Computed values

[r²SCAN+rVV10] a shorted capacitor of polar (Pca21) Hf0.5Zr0.5O2 (001) between W(110) electrodes, 8 cation planes thick, ordered alloy, bcc W strained to fit the film, abrupt single-domain model, polarization counted from cubic fluorite, at the interface that the polarization points away from (remark: not checked against measurements): areal density of Hf(film)–W(electrode) contacts = 15.1 per nm², shortest contact distance between film Hf and electrode W atoms = 2.95 Å, average Hf–W contact length (Hf in the film, W in the electrode) = 3.52 Å